At the AM05 level, a (11-20) slab of trigonal Al2AsBi [No. 156] (10.7 Å film) shows an ionisation energy of 4.37 eV.
At the HSE06@PBE level, a (0001) slab of alpha-quartz beryllium fluoride (5.2 Å film) shows an ionisation energy of 11.45 eV.